Simulation summary

When the reaction Si(CH3)2(OH)* → Si(CH3)(OH)* + CH3* on Mo(110) is calculated with rev-vdW-DF2 (remark: not checked against measurements), the reaction energy (each species adsorbed separately) is -0.37 eV.
We ran hybrid DFT (HSE06) on aluminum and tantalum co-doped Hf₀.₅Zr₀.₅O₂, monoclinic P21/c polymorph, 12.5% and 12.5% of cation sites respectively (no applied stress, one SQS realization with cell contents Hf₁₂Zr₁₂Al₄Ta₄O₆₄) (remark: not checked against measurements) and found that its shortest edge of the pseudocubic cell is 5.071 Å, its middle edge of the pseudocubic cell is 5.079 Å and its longest edge of the pseudocubic cell is 5.302 Å.
When Mg substituting for Si in 4H-silicon carbide (P6₃mc, No. 186) (4H polytype, charge +1, spin 3/2, on the quasi-cubic site of Si, about C3v symmetry, nucleus: Si with 4 C at 1.86 to 1.88 Å, 1.86 Å from the atom with the most spin, mean of 6 alike) is calculated with r²SCAN on HSE06 geometries (remark: the isotropic part lacks core polarization), the isotropic ²⁹Si hyperfine coupling a is 8.81 MHz and the axial ²⁹Si hyperfine coupling b (A∥ = a + 2b) is -0.40 MHz.
We ran LAK on r²SCAN geometries on β-Ga₂O₃:Zr (C2/m) with [Zr] = 3.2×10²¹ cm⁻³ (8.33% of the Ga sites) (ordered array of neutral impurities, 6 nearest-neighbor O, pure host's r2SCAN lattice, spin-orbit coupling neglected) (remark: not checked against measurements) and found that its Fermi level above the conduction band edge (undoped host with as many electrons in rigid bands) is 1.880 eV and its density of states at the Fermi level (undoped host with as many electrons in rigid bands) is 3.6e+21 per eV per cm³.
We ran r²SCAN+rVV10 on the band of the symmetric C-H stretch of CH2 bonded to two C (one mode per cell) at the reacting site after the step O-H* + Ru(EtCp)(dmpd) → O-Ru(EtCp)* + Hdmpd (dmpd = 2,4-dimethylpentadienyl) on hydroxylated α-cristobalite SiO₂(101) (single silanols, 4.9 OH/nm²) (computational cell 1.6 nm² in area) (remark: the product may have lower forms) and found that its mean length of the stretching bonds is 1.099 Å and its Cartesian force constant between the bond's two atoms (along the bond) is 28.1 eV/Å².
We ran DFT (r2SCAN) on Bi-doped Si₃Ge (P-4m2, 1.5×10²¹ cm⁻³, 4.17% of Si sites substituted) (ordered alloy, periodic array of neutral dopants, site beside 2 Si and 2 Ge, at the undoped r2SCAN lattice, site symmetry mm2, no spin-orbit coupling) (remark: not checked against measurements; another form is close in energy, and other methods may prefer it) and found that its band velocity relative to the undoped band's (corrected for the array's band folding, at the Fermi surface) is 0.97, its spectral weight kept by the unfolded band (at the Fermi surface) is 86 %, its share of the band on Bi (at the Fermi surface) is 8.7 % and its share of the band on the replaced atom before doping (at the Fermi surface) is 3.0 %.
We ran r²SCAN+rVV10 on NH₂ adsorbate on the clean (111) surface of palladium (intact molecule, surface coverage 0.95 nm^-2) and found that its shortest bond from adsorbate N to surface Pd is 2.04 Å and its largest change in N-H bond length on adsorption is -0.010 Å.
When bis(ethylcyclopentadienyl)ruthenium adsorbed on a full inhibitor layer of butanethiol (bound by BuSH + OH* → C4H9S* + H2O; 2.7 per nm²), less one molecule per cell, on amorphous TiO2 with 4.1 OH per nm² (1.46 nm² cell, gas at 10 Pa) is calculated with transition-state theory on rev-vdW-DF2//r²SCAN+rVV10 (remark: not checked against measurements; one patch of a glass that a learned potential made; with estimated vibrations), the log10 of the equilibrium fractional coverage by the intact molecule, ignoring reactions (250 °C) is -8.1.
We ran RPBE on rescaled rev-vdW-DF2 geometries on Zn in place of one Ni atom in the top plane of the ferromagnetic Ni(111) surface (remark: the same calculation in rev-vdW-DF2 missed its lab check on pure metals) and found that its substitution energy (Zn taken from solid Zn, Ni returned to ferromagnetic solid Ni) is -0.80 eV and its segregation energy (from the like site 4.0 Å deep, negative if this site is favored) is -0.46 eV.
When one H2 molecule in OSG network (SiCOH) of composition Si₂₂C₂₂O₃₃H₆₆ with as many CH3 groups as silicon atoms (site of lowest insertion energy in one supercell, nearest atom of the unperturbed glass 2.39 Å from its center, tightest contact H–H 2.47 Å) is calculated with PBE0-D3(BJ) on r²SCAN+rVV10 geometries (remark: not checked against measurements; the glass is a bond-switching model), the solution energy (from the free gas, negative if bound) is -0.13 eV.
When W-site Rh in free-standing 2H-WS₂ single layer is calculated with hybrid DFT (HSE06) (remark: a hybrid suits the metal reservoir poorly; not checked against measurements), the formation energy when neutral (from fcc Rh and bcc W) is 3.72 eV.
We ran DFT (r2SCAN) on a free-standing 3.01 nm thick (111) film of RhAl (Pm-3m) (35 atomic layers, both faces Al-terminated) (remark: not checked against measurements) and found that its excess energy over the bulk crystal (0 K, surplus atoms referred to Al metal) is 0.087 eV/atom and its excess energy per nominal surface area (0 K, surplus atoms referred to Al metal) is 1.59 J/m².
When single Pt atom on free-standing graphene with a C monovacancy whose 3 edge atoms are substituted by N is calculated with RPBE on r²SCAN+rVV10 geometries (remark: not checked against measurements; assumes that the spin changes freely), the barrier to pass through the sheet from where it lands is 2.34 eV.
We ran r²SCAN on HSE06 geometries on S on O's site in monoclinic HfO2 (P21/c) (charge +3, spin 1/2, on the O site with 3 Hf at a mean 2.08 Å, about C1 symmetry) (remark: this charge is never the stable one) and found that its net spin on all the Hf atoms is 0.04 electrons, its net spin on all the O atoms is 0.48 electrons and its net spin on all the S atoms is 0.48 electrons.
We ran r²SCAN+rVV10 on an isolated slab with 4 metal-atom layers built from bulk P42/nmc Hf₀.₅Zr₀.₅O₂ in the (110) orientation (top and bottom each with 2 replacement(s) of one O by 2 F per 26 Å² cell, alternating atomic layers of Hf and Zr, (hkl) in the 3.6 × 3.6 × 5.2 Å setting) (remark: not checked against measurements; the film left that phase as it relaxed, and what it became depends on the search) and found that its excess energy per surface area (mean of both faces, relative to the crystal and free HF and H2O at 0 K) is -1.537 J/m², its energy relative to the bulk monoclinic (P21/c) phase and free HF and H2O at 0 K is -534.0 meV per cation and its magnitude of the difference between its faces' vacuum levels is 0.00 eV.
We ran HSE06 on r²SCAN+rVV10 geometries on an unsupported 7-cation-layer ZrO₂ (010) slab cleaved from the monoclinic P21/c phase (unpassivated) (remark: not checked against measurements; the k-mesh can miss a band edge) and found that its ionisation energy (mean of both faces) is 8.91 eV, its electron affinity (mean of both faces) is 3.83 eV and its calculated band gap (counting any surface states) is 5.1 eV.
We ran DFT (r2SCAN) on an O atom (bonded to 1 In, 1 Ga and 1 Zn; 3.79 Å from the defect) at an O vacancy (charge 0; the missing O was bonded to 2 In and 1 Ga; nearest metals Ga at 1.7 Å, In at 1.9 Å, In at 2.7 Å, In at 3.5 Å and In at 3.6 Å) in amorphous form of InGaZnO₄ (remark: such values missed their lab check; a learned potential made the glass) and found that its quadrupole coupling C_Q of ¹⁷O is 4.81 MHz and its field-gradient asymmetry η is 0.48.
When the reaction Cl(g) → Cl(surface) on β-Si₃N₄(101̄0) (clean starting surface, Cl(ads) surface density 6.0 nm⁻²) (periodic surface cell, 1.32 nm² in area) is calculated with RPBE//r²SCAN+rVV10 (remark: not checked against measurements; a rebuilt layer, which a real surface needn't reach), the mean reaction energy (from zero up to this coverage) is -3.12 eV.
We ran hybrid DFT (HSE06) on Zr on Al's site in α-Al2O3 (R-3c) (charge -1, spin 1, about C3 symmetry, nucleus: Al with 6 O at 1.84 to 1.97 Å, 4.76 Å from the atom with the most spin, mean of 3 alike) (remark: the isotropic part lacks core polarization) and found that its isotropic ²⁷Al hyperfine coupling a is 2.81 MHz and its axial ²⁷Al hyperfine coupling b (A∥ = a + 2b) is 0.25 MHz.
When the O atom (of those within 4 Å) whose 1s level changes most at an O vacancy (charge 0) in non-crystalline In–Ga–Zn oxide with [In]:[Ga]:[Zn] = 4:1:1 is calculated with LAK with a full core hole on r²SCAN geometries (remark: such values missed their lab check; a learned potential made the glass; some sites may ionize in a larger cell; some sites aren't minima in HSE06; some sites include a lasting rearrangement of the glass), the onset of the O K-edge absorption (where the cross-section reaches 0.25 Mb, with 1 eV broadening, calibrated to ZnO's measured peak, mean over 12 sites) is 531.48 eV, the onset of the O K-edge absorption (where the cross-section reaches 0.25 Mb, with 1 eV broadening, calibrated to ZnO's measured peak, lowest of 12 sites) is 530.55 eV, the onset of the O K-edge absorption (where the cross-section reaches 0.25 Mb, with 1 eV broadening, calibrated to ZnO's measured peak, highest of 12 sites) is 532.25 eV, the scatter (1σ) of the onset of the O K-edge absorption (over 12 sites) is 0.52 eV, the centroid of the O K-edge absorption (over 528 to 548 eV, with 1 eV broadening, calibrated to ZnO's measured peak, mean over 12 sites) is 538.36 eV and the centroid of the O K-edge absorption (over 528 to 548 eV, with 1 eV broadening, calibrated to ZnO's measured peak, lowest of 12 sites) is 538.07 eV.
We ran PBE0-D3(BJ)//ωB97X-D3(BJ) on the gas-phase silylation Zn(CH3)2 + SiH4 → Zn(SiH3)(CH3) + CH4 (remark: not checked against measurements) and found that its activation enthalpy at 298 K (from separated reactants, singlet path) is 158.3 kJ/mol.
When the reaction HfCp2Cl2 → Hf(C5H5)Cl2* + C5H5* (HfCp2Cl2 = dichlorobis(cyclopentadienyl)hafnium) on bare Pt(111) (1.07 nm² cell, gas at 10 Pa) is calculated with transition-state theory on optB88-vdW//r²SCAN+rVV10 (remark: r2SCAN+rVV10 missed its lab check on sticking probabilities; a lower, reacted state exists; its electronic state is in doubt; the saddle covers only part of the step; the saddle may be that of another motion; with estimated vibrations), the log10 of the net rate per site in s⁻¹, ignoring competing reactions (150 °C) is 4.1, the log10 of the net rate per site in s⁻¹, ignoring competing reactions (250 °C) is 4.1, the log10 of the net rate per site in s⁻¹, ignoring competing reactions (350 °C) is 4.0 and the log10 of the net rate per site in s⁻¹, ignoring competing reactions (450 °C) is 3.9.
When the vapor-phase elimination of atomic F from C₂F₃Br to give CF₂CBr (parent molecule: bromotrifluoroethylene) is calculated with B2GP-PLYP-D3(BJ)//ωB97X-D3(BJ) (remark: not checked against measurements), the bond dissociation energy at 0 K is 4.94 eV.
When the initial uptake of bis(ethylcyclopentadienyl)ruthenium after the inhibitor 1,2,4-triazole (100 Pa; a full layer wherever it stays) on bare Ru(0001) versus amorphous Si₃N₄ with 4.3 NH₂ and 4.3 NH per nm² (10 Pa precursor partial pressure) is calculated with transition-state theory on r²SCAN+rVV10 (no better than guessing on published processes) (remark: this method missed its lab check on sticking probabilities; first steps on ideal surfaces, not a film's selectivity; one patch of a glass that a learned potential made; the slab has a lower form; this approach missed its lab check on selectivity; uptake on Ru(0001) is rough; uptake on Si3N4 is rough), the log10 of the uptake rate on Ru(0001) over that on Si3N4 (150 °C) is 20.0, the log10 of the uptake rate on Ru(0001) over that on Si3N4 (250 °C) is 16.2 and the log10 of the uptake rate on Ru(0001) over that on Si3N4 (350 °C) is 13.6.
When the aqueous cleavage of the Si-N bond of Si(NH2)2(OH)-NH2 (a cluster model of silicon nitride) by OH⁻ (3 further explicit waters, etchant at 1 mol/L, associative path) is calculated with DLPNO-CCSD(T)/CBS//B3LYP-D4 plus ωB97M-V/SMD solvation (remark: this method missed its lab check; ωB97M-V's Si-N barriers are far below those from measured etch rates), the Gibbs energy barrier at 25 °C (largest rise from the reactants or any minimum reached first) is 68.4 kJ/mol and the log10 of the Eyring rate per bond in s⁻¹ (25 °C, 1 mol/L of etchant) is 0.8.
When tetragonal molybdenum disilicide (I4/mmm, No. 139) (C11b-type structure, fully relaxed shear deformation in the (013)[100] system) is calculated with DFT (r2SCAN), the shortest Mo-Si distance (among the unstrained crystal's neighbours, at the highest stress) is 2.47 Å, the longest Mo-Si distance (among the unstrained crystal's neighbours, at the highest stress) is 2.98 Å, the shortest Si-Si distance (among the unstrained crystal's neighbours, at the highest stress) is 2.42 Å and the longest Si-Si distance (among the unstrained crystal's neighbours, at the highest stress) is 2.85 Å.
We ran B2GP-PLYP-D3(BJ)//ωB97X-D3(BJ) on gaseous InMe2(GeH3) (name: (germyl)dimethylindium) (remark: not checked against measurements) and found that its vertical ionization energy is 8.71 eV, its adiabatic ionization energy is 7.82 eV, its vertical electron affinity is 0.08 eV, its adiabatic electron affinity is 0.67 eV and its anion vertical detachment energy is 1.42 eV.
When the sodium–xenon neutral-atom pair in isolation (lowest-energy electronic solution found, classical scattering integral over the repulsive part of the pair potential, energy as ECM) is calculated with scalar-relativistic PBE0 (remark: not checked against measurements), the momentum-transfer cross section (at 100 eV) is 3.91 Å², the momentum-transfer cross section (at 300 eV) is 2.26 Å² and the momentum-transfer cross section (at 1000 eV) is 1.13 Å².
We ran harmonic transition-state theory on rev-vdW-DF2 on the reaction (Cp)* → CHCHCHCHCH* on Si-terminated MnP-type RhSi(011) (axes b < a < c) (remark: this method missed its lab check on barriers) and found that its log10 of the forward rate constant in s⁻¹ (200 °C) is -6.0, its log10 of the forward rate constant in s⁻¹ (300 °C) is -2.7, its log10 of the forward rate constant in s⁻¹ (400 °C) is -0.4 and its log10 of the backward rate constant in s⁻¹ (300 °C) is 2.2.
When Si–H bond cleavage in the silicon cluster model SiH(SiH₃)₂-H by OH⁻ in aqueous solution (3 additional explicit water molecules, 1 M etchant, associative pathway, not the lowest path found) is calculated with ωB97M-V/SMD//B3LYP-D4 (remark: this method missed its lab check), the Gibbs energy barrier at 25 °C (largest rise from the reactants or any minimum reached first) is 68.8 kJ/mol.
We ran RPBE ΔSCF on r²SCAN+rVV10 geometries on a Si atom (bonded to 2 H, and to 2 Cu of the surface) of intact adsorbed SiH2I2 on bare Cu(111) slab (coverage 1.14 × 10¹⁴ cm⁻²) (remark: not checked against measurements; partly dissociated, with a bond stretched by over 18%; at best metastable, as a reacted form is lower) and found that its core-level Si 2p3/2 binding-energy shift (relative to Si bonded to 2 H and 2 I in gaseous SiH2I2, after adding the adsorbate-free surface's work function) is -3.05 eV.
We ran transition-state theory on PBE0-D3(BJ) with Lindemann falloff on the gas-phase reaction SiI3OCH(CH3)2 → CH3CHCH2 + SiI3OH (remark: the same calculation in ωB97M-V missed its lab check on main-group rates) and found that its log10 of the rate constant in s⁻¹ (300 °C, in 100 Pa of N2) is -5.4.